interstitial H atom in the vicinity of the a-HfO2/a-SiO2 interface, depth of 0.8 Å in amorphous SiO2 from interface 1, 1 O neighbor(s) in charge state +1, 1 Hf neighbor(s) in charge state -1 | HISS (remark: one site in one model; includes a wider rearrangement of the stack; not converged with the cell's size; the same calculation in HSE06 missed its lab check) | transition level above valence band of amorphous HfO2 (+1/-1) 4.27 eV
oxygen vacancy (V_O) close to the interface between amorphous HfO2 and amorphous Al2O3, at a depth of 4.2 Å in amorphous Al2O3 from interface 2, 3-fold coordinated by Al | HSE06 hybrid DFT (remark: one site in one model; a metastable level; a nearby site is lower; a lower state of another sort isn't counted; a lower structure may be missing; this method missed its lab check) | transition level above valence band of amorphous HfO2 (+2/+1) 4.27 eV | transition level below conduction band of amorphous HfO2 (+2/+1) 1.29 eV | transition level above valence band of amorphous Al2O3 (+2/+1) 4.19 eV | transition level below conduction band of amorphous Al2O3 (+2/+1) 1.25 eV